Simulation summary

| crystal | case | method | remark | result |
|---|---|---|---|---|
| otherwise clean AlAs(110) | reaction AsH3(g) + Cl* → AsH2* + HCl(g) (exchange with a surface group; the molecule's H atom bonds to the surface group's Cl atom, and the rest of the molecule stays on the surface) at a surface Al atom, a neighbouring As bears H, 1.36 nm² cell | transition-state theory on r²SCAN+rVV10 | not checked against measurements; the barrier may be largely the molecule's release from another site; the products lie above the transition state; the saddle may be that of another motion | log_10 r for barrier crossing from the gas phase (r in s⁻¹ per unoccupied site, p = 1 Torr, T = 400 °C) -4.3; log_10 r for barrier crossing from the gas phase (r in s⁻¹ per unoccupied site, p = 1 Torr, T = 550 °C) -3.0; log_10 r for barrier crossing from the gas phase (r in s⁻¹ per unoccupied site, p = 1 Torr, T = 700 °C) -2.1; log_10 k(400 °C) for barrier crossing by the adsorbed reactant (k in s⁻¹) -1.2; log_10 k(550 °C) for barrier crossing by the adsorbed reactant (k in s⁻¹) 1.4; log_10 k(700 °C) for barrier crossing by the adsorbed reactant (k in s⁻¹) 3.2 |
| Au migration along the Σ5 (210)[001] symmetric tilt grain boundary in fcc Rh | - | RPBE | the same calculation in r2SCAN missed its lab check | excess energy of Au on a substitutional site over the most favorable Au configuration there 0.00 eV; relative energy of the substitutional Au–vacancy pair on Rh sites, referenced to the most stable Au state there 0.91 eV; ΔE_int for Au (interstitial or interstitialcy, relative to the most stable Au state there) 1.09 eV |